## a free-standing (001) film of 6 cation layers cut from polar orthorhombic (Pca21) HfO2, polar axis c, 1×2 cell, with 2 × (OH⁻ added on the positive face and H⁺ added on the negative face), doped with 1 La for Hf and 1 interstitial H per 52 Å² cell, dopants in the outermost cation layer at the polarization's negative face
r2SCAN+rVV10 results
remark: not checked against measurements; sensitive to the arrangement of H; the k-mesh can miss a band edge
ionisation energy (polarization's positive face): 6.88 eV
ionisation energy (polarization's negative face): 5.32 eV
electron affinity (polarization's positive face): 2.66 eV
electron affinity (polarization's negative face): 1.11 eV
calculated band gap (counting any surface states): 4.2 eV

## calcium-doped wurtzite ZnO (8.33% of cation sites), relaxed lattice parameters and positions (zero stress), one Zn44Ca4O48 SQS, no configurational averaging
r2SCAN+rVV10 results
remark: the same calculation in HSE06 missed its lab check
calculated band gap (counting any defect levels): 1.4 eV

## amorphous ternary oxide containing gallium and zinc in a mole ratio of 1 to 5, Zn atom (bonded to 3 O; to 4 O without the defect; 2.32 Å from the defect) at an O vacancy (charge +2; the missing O was bonded to 4 Zn; nearest metals Zn at 2.1 Å, Zn at 2.3 Å, Zn at 2.3 Å, Zn at 2.4 Å and Zn at 2.9 Å)
LAK on r2SCAN geometries results
remark: such values missed their lab check; a learned potential made the glass
quadrupole coupling C_Q of ⁶⁷Zn: 55.7 MHz

## cyclo[C(CH2CH3)CH2CH2CHCH](ads) on IrAl(110), Al/Ir-terminated
rev-vdW-DF2 results
net Bader charge on the adsorbate: -0.30 e
work function change on adsorption (one adsorbate per 1.02 nm²): -0.85 eV
highest harmonic wavenumber of the adsorbate: 3066 cm-1

## wurtzite Al0.75Sc0.25N with B on 4.17% of the cation sites, stress-free, one quasi-random Al34Sc12B2N48 cell
r2SCAN+rVV10 results
mean Bader charge of Al: 2.49 e
mean Bader charge of Sc: 1.88 e
mean Bader charge of B: 2.16 e
mean Bader charge of N: -2.33 e

## am-InGaZnO4, O atom (neighbours Ga at 1.90 Å (which has 5 O), In at 2.09 Å (6 O), In at 2.10 Å (5 O); 2.55 Å from the defect) at an O vacancy (charge +2; the missing O was bonded to 2 In and 1 Zn; nearest metals Zn at 2.1 Å, In at 2.2 Å, In at 2.4 Å, Ga at 3.1 Å and Ga at 3.4 Å), 1 eV broadening applied, energy calibrant: measured ZnO peak
r2SCAN with a full core hole results
remark: not checked against measurements; a learned potential made the glass
peak cross-section of the O K-edge absorption (1st of 2 peaks): 0.82 Mb
peak cross-section of the O K-edge absorption (2nd of 2 peaks): 1.02 Mb

## reaction 31 NiCp2(g) + 12 SiHCl3(g) + 167 H2(g) → Ni31Si12(s) + 155 C2H4(g) + 36 HCl(g)
rev-vdW-DF2 results
remark: this method missed its lab check, putting depositions too far uphill
electronic reaction energy: -29.47 eV
reaction free energy with each gas at 1 bar (200 °C): -18.89 eV
reaction free energy with each gas at 1 bar (300 °C): -21.21 eV
reaction free energy with each gas at 1 bar (400 °C): -22.89 eV

## otherwise H-covered Si(110), reaction Si2H6(g) → Si2H5* + H* (dissociative adsorption; Si2H5 goes to the Ge atom and H to the Si atom) at two bonded surface atoms (bare Si and bare Ge), 1.25 nm² cell
r2SCAN+rVV10 results
remark: this method missed its lab check on barriers
activation barrier (from the adsorbed state): 0.35 eV
transition-state energy (relative to the separated reactants): -0.12 eV
reverse barrier: 2.02 eV
overall barrier (largest rise from any state to a later one): 0.35 eV

## reaction MoH2(Cp)* → MoH(Cp)* + H* on Mo(110)
rev-vdW-DF2 results
Mo-H distance in the transition state (breaking bond): 2.98 Å
magnitude of the transition state's imaginary frequency (rigid slab): 646 cm-1
net Bader charge on the adsorbate in the transition state: -0.65 e
zero-point correction to the forward barrier: -0.05 eV

## amorphous ternary oxide containing indium and gallium in a mole ratio of 1 to 5, O vacancy holding one H (charge 0; as H on metal; the missing O was bonded to 1 In and 2 Ga; nearest metals Ga at 1.8 Å, In at 2.1 Å, Ga at 2.7 Å, Ga at 3.5 Å and Ga at 3.6 Å)
r²SCAN results
remark: not checked against measurements; a learned potential made the glass; it may ionize in a larger cell; this form is never the stable one in HSE06
standard deviation of the whole ESR pattern from In, Ga and H hyperfine splittings: 504.2 mT
standard deviation of the whole ESR pattern from In, Ga and H hyperfine splittings (without the nucleus that adds most): 41.3 mT
participation ratio of the spin (as a share of a cell of about 180 atoms): 0.051

## reaction Rh(EtCp)(chd)* + O* → Rh(cyclo[C(CHCH3)CHCHCHCH])(chd)* + OH* on Rh(211), chd: 1,3-cyclohexadiene
optB88-vdW//rev-vdW-DF2 results
remark: the same calculation in rev-vdW-DF2 missed its lab check
activation barrier from the separately adsorbed reactants: 2.43 eV

## dissociative electron capture by MnBr to give Mn + Br⁻ in the gas phase
r2SCAN-D4//ωB97X-D3(BJ) results
remark: not checked against measurements
thermochemical threshold energy at 0 K: 0.20 eV

## reaction Al(CH3CH(CH2)CH3)2(N(CH3)2)* → Al(CH3CH(CH2)CH3)2* + N(CH3)2* on Al-terminated Al3Ta(110)
optB88-vdW//rev-vdW-DF2 results
remark: this method puts whole depositions too far uphill
reaction energy (each species adsorbed separately): 0.23 eV

## the reaction Ru(chd)(CO)3* → Ru(cyclo[CH2CHCHCHCHCH])(CO)3* + H* on Ru(0001) precovered with 7.5 CO per nm², 1.59 nm² cell, chd: 1,3-cyclohexadiene
rev-vdW-DF2 results
remark: this method missed its lab check on clean surfaces' barriers; the barrier may be too high, as the path starts above the reactants' lowest state
activation barrier from the adsorbed reactant: 1.52 eV
reverse activation barrier from the separately adsorbed products: 1.33 eV
energy of the transition state relative to the gas-phase reactant: -1.87 eV

## gas-phase silylation reaction MoOCl4 + SiHCl3 → MoO(SiCl3)Cl3 + HCl
transition-state theory with Eckart tunneling on CCSD(T)//ωB97X-D3(BJ) (ωB97X-V for some structures) results
remark: not checked against measurements; its basis overbinds saddles with such heavy atoms, so the barrier is probably too low
log10 of the rate constant in cm³ molecule⁻¹ s⁻¹ (100 °C, high-pressure limit): -34.0
log10 of the rate constant in cm³ molecule⁻¹ s⁻¹ (200 °C, high-pressure limit): -30.0
log10 of the rate constant in cm³ molecule⁻¹ s⁻¹ (300 °C, high-pressure limit): -27.3
log10 of the rate constant in cm³ molecule⁻¹ s⁻¹ (400 °C, high-pressure limit): -25.4

## the gas-phase reaction SiMe3(SiCl3) → SiMe3 + SiCl3
a collision-limit estimate on CCSD(T)//PBE0-D3(BJ) results
remark: not checked against measurements
log10 of an upper bound on the high-pressure rate constant in s⁻¹ (200 °C): -18.9
log10 of an upper bound on the high-pressure rate constant in s⁻¹ (300 °C): -12.1
log10 of an upper bound on the high-pressure rate constant in s⁻¹ (400 °C): -7.4